Calculations on monoclinic C15H11ClO4 (space group P21, monoclinic) with r2SCAN+rVV10 yield an average atomic basin volume of carbon from Bader analysis of 9.7 Å³, an average atomic basin volume of hydrogen from Bader analysis of 5.6 Å³, an average atomic basin volume of oxygen from Bader analysis of 16.4 Å³ and an average atomic basin volume of chlorine from Bader analysis of 31.1 Å³. With r²SCAN, we obtain for cubic Rh7Ti4Si6 (space group Im-3m, cubic) a modulus of elasticity in shear of 99.1 GPa, a Young's modulus of elasticity of 256 GPa, a Poisson's coefficient ν of 0.29, a ρ_calc of 7.46 g/cc, a bulk modulus (K) of 208 GPa and an A^U of 0.01. With r²SCAN, we obtain for YMgSn (space group Pnma) an electron occupation of the 4d subshell per yttrium atom of 2.2, an occupied Y 4d band centre relative to EF of -1.88 eV, an electron occupation of the 5s subshell per tin atom of 1.5, an occupied Sn 5s band centre relative to EF of -7.98 eV, an electron occupation of the 5p subshell per tin atom of 3.7 and an occupied Sn 5p band centre relative to EF of -2.57 eV. Calculations on cubic CuMoHf2 (space group Fm-3m, cubic) with r²SCAN (remark: metallic, and in good metals electrons carry most of the heat) yield a Pugh's ductility index (B/G) of 2.40, a longitudinal wave velocity of 4.43 km/s, a transverse speed of sound of 2.29 km/s, a vm of 2.57 km/s, a characteristic Debye temperature Θ of 295 K and a minimum lattice contribution to the thermal conductivity of 0.75 W/m·K. With r²SCAN, we obtain for Mn2AlSi (space group I4/mmm) a manganese 3d density of states at the Fermi energy per eV per manganese atom of 0.94, an aluminum 3p density of states at the Fermi energy per eV per aluminum atom of 0.13 and a silicon 3p density of states at the Fermi energy per eV per silicon atom of 0.23. Calculations on monoclinic Sc2CeK2S6 (space group C2/m, monoclinic) with r2SCAN+rVV10 yield a shortest Sc–S distance of 2.60 Å, a shortest Ce–S distance of 2.71 Å and a shortest K–S distance of 3.13 Å. With r²SCAN, we obtain for orthorhombic BeZr (space group Cmcm, orthorhombic) a CIELAB lightness L* of 75, an a* coordinate in CIELAB color space of 1, a color parameter b* of 5 and a C* (CIELAB color) of 5. With r2SCAN+U, we obtain for monoclinic NiPbK2O4 (space group C2, monoclinic) a volume magnetization μ0M of 0.18 T. With r²SCAN, we obtain for cubic Pd6Bi4O19 (space group I23, cubic) a plasma frequency of 1.11 eV, an rms Fermi velocity ⟨v_F²⟩^(1/2) of 1.09 ×10⁵ m/s and an interconnect figure of merit ρλ of 46.3 ×10⁻¹⁶ Ω m². With HSE06, we obtain for rhombohedral V2LiO4 (space group R-3m, rhombohedral) a calculated E_gap of 0.36 eV. Calculations on tetragonal AlTiRu2 (space group P4/mmm, tetragonal) with r²SCAN yield an average interband ε₂ between 800 and 2500 nm of 14. When Al2Ca3P4 (monoclinic, C2/c) is measured, the density is 2.474 g/cm³ (200 K, calculated from X-ray cell). With r²SCAN, we obtain for orthorhombic Al2Ca3P4 (space group Pnnm, orthorhombic) a distance to the convex hull of 0.0 meV/atom, a cohesive energy Ec of 4.19 eV atom⁻¹ and a ρ_calc of 2.47 g/cc. With r²SCAN, we obtain for tetragonal In2PtRhBa (space group P4/nmm, tetragonal) an electron occupation of the 5p subshell per barium atom of 5.9, an occupied Ba 5p band centre relative to EF of -13.40 eV, an electron occupation of the 4d subshell per rhodium atom of 8.6, an occupied Rh 4d band centre relative to EF of -1.81 eV, an electron occupation of the 5d subshell per platinum atom of 9.2 and an occupied Pt 5d band centre relative to EF of -3.00 eV. With r2SCAN+rVV10, we obtain for C12H8MnN10 (space group P-1) a shortest C–H distance of 1.08 Å, a shortest C–N distance of 1.17 Å and a shortest Mn–N distance of 2.19 Å. Calculations on CmTc2O8 (space group P-3m1) with r2SCAN+rVV10 yield a total magnetic moment of 8 μB per formula unit, a volume magnetization μ0M of 0.56 T and a spin polarisation P(EF) of 98 %. Calculations on cubic Ga5CuO8 (space group F-43m, cubic) with r²SCAN yield an opaque-surface solar absorptance α_sol of 89 %, a luminous transmittance T_lum for a 10 nm thin film of 96 % and an average interband ε₂ between 800 and 2500 nm of 0.71. With r2SCAN+rVV10, we obtain for Tl3Sc3HfSe8 (space group R-3m) a distance to the convex hull of 0.0 meV/atom, a cohesive energy Ec of 4.67 eV atom⁻¹, a ρ_calc of 6.42 g/cc and a formation energy with SOC of -1.443 eV atom⁻¹. In experiments on HgCu2GeS4 (I-42m), the density is 5.5339 g/cm³ (low-temperature tetragonal, calculated from X-ray cell). Calculations on stannite HgCu2GeS4 with r²SCAN yield a modulus of elasticity in shear of 29.1 GPa, a Young's modulus of elasticity of 77.5 GPa, a Poisson's coefficient ν of 0.33, a ρ_calc of 5.52 g/cc, a bulk modulus (K) of 76.5 GPa and an A^U of 0.89. With r2SCAN+rVV10, we obtain for monoclinic C6H6MnN4S2 (space group P21/c, monoclinic) a maximum sphere-projected spin moment of 4.06 μB and an energy change from the most favourable altermagnetic order to the most favourable competing order of -9.2 meV per magnetic atom. Calculations on monoclinic IrY4SeS2 (space group P2/m, monoclinic) with r²SCAN yield an electron occupation of the 4d subshell per yttrium atom of 2.0, an occupied Y 4d band centre relative to EF of -3.32 eV, an electron occupation of the 5d subshell per iridium atom of 8.1, an occupied Ir 5d band centre relative to EF of -2.64 eV, an electron occupation of the 4p subshell per selenium atom of 4.6 and an occupied Se 4p band centre relative to EF of -4.74 eV. Calculations on tetragonal Pa2FeCdO8 (space group I-4, tetragonal) with r²SCAN yield a Bader partial charge averaged over Cd sites of 1.38 e, a Bader partial charge averaged over Fe sites of 1.87 e, a Bader partial charge averaged over Pa sites of 3.03 e and a Bader partial charge averaged over O sites of -1.16 e. Calculations on monoclinic RhNbMnSe4 (space group Cm, monoclinic) with r²SCAN yield a magnetic moment per atom of 0.00 Bohr magnetons per atom. Calculations on tetragonal Ru2ZrSc (space group P4/mmm, tetragonal) with r²SCAN yield a shortest Zr–Ru distance of 2.78 Å and a shortest Sc–Ru distance of 2.81 Å. Calculations on tetragonal InPd4La2As3 (space group P-4m2, tetragonal) with r²SCAN yield a lanthanum electric field gradient (Vzz) of -5.96 ×10²¹ V/m², an electric field gradient asymmetry η at the lanthanum nucleus of 0.63, a magnitude of e²qQ/h at the La site of 29.7 MHz, a maximum lanthanum nuclear quadrupole resonance (NQR) frequency of 6.10 MHz, an indium electric field gradient (Vzz) of -14.3 ×10²¹ V/m² and an electric field gradient asymmetry η at the indium nucleus of 0.00.